Formula  Symmetry  System  Method  Result  experiment
Pt2TiO6  P21212  (110) surface  r²SCAN+U  surface energy 1.30 J/m2  -
BiSbCl6  Pmn2_1  -  DFT-r2SCAN  net magnetic moment 0.00 μB/atom  -
TlTe2  P-3m1  -  r²SCAN, from the Fermi surface  mean plasma frequency 7.23 eV  -
BPH4  P3_1  -  r²SCAN+rVV10  bulk modulus 8 GPa  -
PbGe4Si3  I-42m  -  DFT-HSE06  calculated least direct gap 1.01 eV  -
bismuth trioxide (Bi2O3)  P-42_1c  -  DFT-r2SCAN  calculated least direct gap 2.10 eV  band gap = 2.58 eV (β, tetragonal)
LaSmCu2O4  R-3m  -  DFT-HSE06  formation energy -2.42 eV/atom  -
Sr2ZrNbO6  C2/m  -  DFT-r2SCAN  density 5.59 g/cm³; cohesive energy 6.59 eV/atom; states at Fermi level 0.25 per eV per atom  -
rubidium auride (RbAu)  Fm-3m  -  DFT-HSE06  calculated band gap 2.56 eV  -
ZnP2N4  I-4  -  DFT-HSE06  calculated band gap 5.03 eV  -
Ti3In  Pm-3n  -  DFT-r2SCAN  Fermi velocity 1.53 10⁵ m/s  -
ScAlCO  R-3m  -  HSE06 with spin-orbit coupling where it matters, at 300 K  density-of-states mass of the electrons in HSE06 1.61 mₑ  -
LuPd3Se4  Pm-3n  -  DFT-r2SCAN  volume 21.1 Å³/atom  -
Pd3CuIn4  Im-3m  -  r²SCAN, from the optical spectrum  plasma energy of the free electrons 7.44 eV  -
InGa3N4  Cmc2_1  -  DFT-r2SCAN  density 6.38 g/cm³; energy above competing phases 38 meV/atom; cohesive energy 4.21 eV/atom  -
Cs2NaPt3IrTe6(0001) surface  R-3m  -  r²SCAN+rVV10  surface energy 0.33 J/m2  -
LiCuSb  P6_3mc  -  DFT-r2SCAN  net magnetic moment 0.00 μB/atom  -
half-Heusler LiMgSb  -  -  HSE06 with spin-orbit coupling where it matters  mean electron effective mass 0.30 m_e  -
LiGa2Al3O8  P4_332  temperature: 300  DFT-r2SCAN  lattice thermal conductivity in its best direction at 300 K by the Boltzmann equation in r2SCAN 29.03 W/(m K); mean lattice thermal conductivity with one isotope of each element at 300 K by the Boltzmann equation in r2SCAN 29.32 W/(m K); share of the heat-carrying phonons' scattering that is by four-phonon collisions at 300 K by the Boltzmann equation in r2SCAN 1.6 %; free path beyond which half of the heat is carried at 300 K by the Boltzmann equation in r2SCAN 218.9 nm; lattice thermal conductivity along a at 300 K by the Boltzmann equation in r2SCAN 29.03 W/(m K); lattice thermal conductivity along b at 300 K by the Boltzmann equation in r2SCAN 29.03 W/(m K)  -
Sr8Ni7H24  Pm-3m  -  DFT-r2SCAN  contrast of the reflectance between polarisations at 555 nm 0 points  -
NaGaSn3  Pnma  temperature: 300  Boltzmann equation in PET-MAD, on a structure that the potential relaxed and DFT didn't  share of the lattice thermal conductivity that is tunnelling between modes at 300 K by the Boltzmann equation in a learned potential 11.05 %; share of the heat-carrying phonons' scattering that is by four-phonon collisions at 300 K by the Boltzmann equation in a learned potential 10.9 %; free path beyond which half of the heat is carried at 300 K by the Boltzmann equation in a learned potential 32.4 nm; lattice thermal conductivity along a at 300 K by the Boltzmann equation in a learned potential 1.16 W/(m K); lattice thermal conductivity along b at 300 K by the Boltzmann equation in a learned potential 1.81 W/(m K); lattice thermal conductivity along c at 300 K by the Boltzmann equation in a learned potential 1.50 W/(m K)  -
Sc4Ga4Ti7GeNb4Sb4O48  Cm  -  r²SCAN with the gap of HSE06, with independent particles  film's extinction coefficient k at 193 nm 1.14; film's refractive index n at 193 nm 2.18  -
MgBe4Se5  Cmc2_1  -  r²SCAN+rVV10  lattice thermal conductivity in its best direction at 300 K by the Boltzmann equation in r2SCAN 25.39 W/(m K)  -
Hg2AsO3  P-31m  -  DFT-HSE06  calculated least direct gap 1.60 eV; calculated band gap with spin-orbit coupling 1.44 eV  -